We ran r²SCAN on a Ga atom (bonded to 4 O at 1.81 to 1.88 Å) (the higher in coupling of 2 such) in reduced-density amorphous InGaZnO4 (ρ = 4.75 g cm⁻³) (defect-free, melt-quenched sample 1) (remark: such values missed their lab check; a learned potential made the glass) and found that its quadrupole coupling C_Q of ⁷¹Ga is 17.4 MHz and its field-gradient asymmetry η is 0.77.
When a pair of identically oriented InSe monolayers stacked as AbbA BccB (anions in capital letters, lowest plane first, gate-doped equally from both sides, carrier distribution at 300 K, atoms not allowed to move) is calculated with LDA (remark: not checked against measurements), the share of the carriers on layer 1 from the bottom with 3×10¹³ holes per cm² is 0.50, the share of the carriers on layer 2 from the bottom with 3×10¹³ holes per cm² is 0.50, the share of the carriers on layer 1 from the bottom with 1×10¹³ holes per cm² is 0.50, the share of the carriers on layer 2 from the bottom with 1×10¹³ holes per cm² is 0.50, the share of the carriers on layer 1 from the bottom with 0.3×10¹³ holes per cm² is 0.50 and the share of the carriers on layer 2 from the bottom with 0.3×10¹³ holes per cm² is 0.50.
We ran rev-vdW-DF2 on the reaction SiCl2CH3* → SiClCH3* + Cl* on Ni-terminated δ-Ni2Si(100) (axes b < a < c) and found that its Si-Cl distance in the transition state (breaking bond) is 2.99 Å, its magnitude of the transition state's imaginary frequency (rigid slab) is 67 cm-1, its net Bader charge on the adsorbate in the transition state is -0.15 e and its zero-point correction to the forward barrier is -0.01 eV.
When layered hexagonal (held flat) AlN with Sc on 41.7% of the cation sites (clamped to the wurtzite phase's (0001) plane at -3% biaxial strain, one quasi-random Al28Sc20N48 cell) is calculated with PBEsol (remark: not checked against measurements), the lattice constant a is 3.219 Å and the lattice constant c is 4.569 Å.
We ran RPBE//rev-vdW-DF2 on the reaction Si3H8* + F* → SiH3SiH2SiH2* + HF* on Ru/Si-terminated CsCl-type RuSi(110) (remark: an adsorbate has partly split; a lower minimum lies just before the saddle) and found that its activation barrier from the separately adsorbed reactants is 1.39 eV.
When a free pair of neutral chromium and iodine atoms (lowest state found, E_int/Vnn, with Vnn the nuclear repulsion energy) is calculated with scalar-relativistic r2SCAN (remark: not checked against measurements), the screening function (0.3 Å apart) is 0.132, the screening function (0.35 Å apart) is 0.104, the screening function (0.4 Å apart) is 0.0838, the screening function (0.45 Å apart) is 0.0683, the screening function (0.5 Å apart) is 0.0553 and the screening function (0.6 Å apart) is 0.0360.
When wurtzite GaN with Sb on 33.3% of the cation sites (stress-free, one quasi-random Ga32Sb16N48 cell) is calculated with r2SCAN+rVV10, the mean Bader charge of Ga is 1.64 e, the mean Bader charge of Sb is 1.51 e and the mean Bader charge of N is -1.60 e.
We ran scalar-relativistic r2SCAN on an isolated pair of neutral Li and Be atoms (lowest electronic state found, the interaction energy over the bare nuclei's repulsion) (remark: not checked against measurements) and found that its screening function (0.6 Å apart) is 0.116, its screening function (0.7 Å apart) is 0.0872, its screening function (0.8 Å apart) is 0.0689, its screening function (0.9 Å apart) is 0.0570, its screening function (1 Å apart) is 0.0489 and its screening function (1.1 Å apart) is 0.0426.
When Sr-doped polar orthorhombic ZrO2 (Pca2₁) with Sr on 6.25% of cation sites and charge-compensating vacancies on 3.12% of O sites (at zero stress, single quasirandom Zr30Sr2O62 supercell without domain walls, tensor axes: 1 long axis, 3 along P (P = 0 in fluorite)) is calculated with LDA (remark: not checked against measurements), the piezoelectric constant d33 is -3.9 pm/V, the piezoelectric constant d31 is 1.5 pm/V, the piezoelectric constant d32 is -5.0 pm/V, the piezoelectric constant d15 is -1.9 pm/V, the piezoelectric constant d24 is 7.8 pm/V and the piezoelectric constant d33,f of a clamped film (along c) is -5.04 pm/V.
When the reaction SiClI3* → SiI3* + Cl* on Si-terminated C54-TiSi2(111) is calculated with rev-vdW-DF2 (remark: not checked against measurements), the reaction energy (each species adsorbed separately) is -0.97 eV.
When In-doped polar orthorhombic ZrO2 (Pca2₁) with In on 6.25% of cation sites and charge-compensating vacancies on 1.56% of O sites (σ = 0, single SQS configuration, Zr30In2O63) is calculated with r²SCAN (remark: not checked against measurements), the Hill bulk modulus is 203 GPa and the Hill shear modulus is 98 GPa.
When the reaction SiMe3(OMe) → SiMe3* + OMe* (SiMe3(OMe) = methoxytrimethylsilane) on Mo (110), bare (simulation cell cross-section 1.12 nm²) is calculated with RPBE//r2SCAN+rVV10 (remark: not checked against measurements), the reaction energy (from the separated reactants to the adsorbed products, with the surface annealed) is -0.30 eV.
We ran harmonic transition-state theory on optB88-vdW//rev-vdW-DF2 on the surface reaction (CH3)3CNH2(ads) → CH3C(CH2)(CH3)NH2(ads) + H(ads) on Ru(0001) precovered with 1.9 ethylcyclopentadienyl groups per nm² (cell cross-section 1.59 nm^2) (remark: the same calculation in rev-vdW-DF2 missed its lab check on clean surfaces' barriers; any barrier to entering the layer is left out; may be too fast, as any rise to the separated fragments isn't counted) and found that its log10 of the reaction probability per collision from the gas (300 °C, if the layer doesn't block it) is -0.4.
We ran r2SCAN+rVV10 on the reaction Cl* + H* → HCl(g) (recombinative desorption) at neighbouring atoms of two dimers in one row (Si-Cl and Si-H) on otherwise adsorbate-free Si(001)-2×1 at +3.0% in-plane strain (periodic surface cell, 2.51 nm²) (remark: a bare dimer is flat rather than buckled in some state; on this stretched face a flat dimer may be lower) and found that its zero-point correction to the reaction energy (to the separated products) is -0.08 eV.
When one HCl molecule in amorphous carbon hydrogenated to 36 at.% H (model composition C96H54) (energetically preferred site in one glass model, centered 2.36 Å from the nearest atom of the unperturbed network, closest approach H–H at 2.07 Å) is calculated with rev-vdW-DF2 on r2SCAN+rVV10 geometries (remark: not checked against measurements; the glass is a bond-switching model; for the intact gas, which may also react with the glass), the solution energy (from the free gas, negative if bound) is 0.24 eV.
We ran HSE06 on a substitutional boron dopant adjacent to a substitutional nitrogen dopant in cubic diamond (carbon) (lowest-energy structure taken separately for each charge) and found that its change in formation energy at a hydrostatic volume change of -1.5% (charge -1, Fermi level at the valence band top) is 136 meV, its change in formation energy at a hydrostatic volume change of +1.5% (charge -1, Fermi level at the valence band top) is -136 meV, its change in formation energy at -2% biaxial strain in the (001) plane in the most favourable orientation (charge -1, Fermi level at the valence band top) is 104 meV, its change in formation energy at +2% biaxial strain in the (001) plane in the most favourable orientation (charge -1, Fermi level at the valence band top) is -619 meV, its change in formation energy at -1% strain under uniaxial stress along [110] in the most favourable orientation (charge -1, Fermi level at the valence band top) is -52 meV and its change in formation energy at +1% strain under uniaxial stress along [110] in the most favourable orientation (charge -1, Fermi level at the valence band top) is -233 meV.
We ran r2SCAN+rVV10//rev-vdW-DF2 on TaCl4 on Al-terminated Al3Ta(110) (remark: the same calculation in rev-vdW-DF2 missed its lab check; the program warned about an electronic state) and found that its adsorption energy (negative if bound) is -3.39 eV and its formation energy (against Ta(s), HCl(g) and H2(g)) is -5.94 eV.
When the transition state of the gas-phase ligand exchange CrO2Cl2 + BH3 → CrH(O)2Cl + BH2Cl (singlet path, step 2 of 2) is calculated with ωB97X-D3(BJ), the Cr-Cl distance (bond that the reaction breaks) is 2.48 Å, the Cr-Cl Mayer bond order (bond that the reaction breaks) is 0.48, the B-H distance (bond that the reaction breaks) is 1.32 Å, the B-H Mayer bond order (bond that the reaction breaks) is 0.50, the Cr-H distance (bond that the reaction forms) is 1.70 Å and the Cr-H Mayer bond order (bond that the reaction forms) is 0.41.
When the splitting of gaseous AlBr⁻ into a neutral aluminum atom and a singly charged bromine anion is calculated with ωB97M-V//ωB97X-D3(BJ) (remark: not checked against measurements), the dissociation energy at 0 K is 1.44 eV.
We ran PBEsol on wurtzite AlN alloyed with Lu at 8.33% of the cation sites ((0001) film, biaxial strain ε = -3%, one quasi-random cation arrangement in an Al44Lu4N48 cell) (remark: the same calculation in r2SCAN+rVV10 missed its lab check) and found that its electromechanical coupling kt² is 3.6 %.
When a free pair of neutral oxygen and chromium atoms (zero of energy at infinitely separated atoms, lowest electronic state obtained) is calculated with scalar-relativistic r2SCAN (remark: not checked against measurements), the interaction energy (0.125 Å apart) is 9510.5 eV, the interaction energy (0.15 Å apart) is 6929.5 eV, the interaction energy (0.2 Å apart) is 3974.1 eV, the interaction energy (0.25 Å apart) is 2459.0 eV, the interaction energy (0.3 Å apart) is 1624.4 eV and the interaction energy (0.35 Å apart) is 1132.8 eV.
We ran rev-vdW-DF2//r2SCAN+rVV10 on tetrakis(dimethylamido)hafnium adsorbed on a full inhibitor layer of pyrrole (bound by pyrrole → C4H4N* + ½ H2; 4.0 per nm²) on Cu (111), bare (simulation cell cross-section 1.48 nm²) (remark: not checked against measurements) and found that its molecular adsorption energy (negative if bound) is -0.75 eV.
We ran PBE0-D3(BJ)//ωB97X-D3(BJ) on the gas-phase dissociative electron attachment e⁻ + MoO2Cl2(NHMe2) → MoO2Cl(NHMe2)⁻ + Cl (remark: not checked against measurements) and found that its thermochemical threshold energy at 0 K is 2.23 eV.
We ran RPBE//rev-vdW-DF2 on the reaction 103/5 Mo(s) + Mo(PF3)6(g) → 6 Mo3P(s) + 18/5 MoF5(s) (remark: this method missed its lab check, putting depositions too far uphill) and found that its electronic reaction energy is -2.52 eV, its reaction free energy with each gas at 1 bar (200 °C) is -1.84 eV, its reaction free energy with each gas at 1 bar (300 °C) is -1.67 eV and its reaction free energy with each gas at 1 bar (400 °C) is -1.52 eV.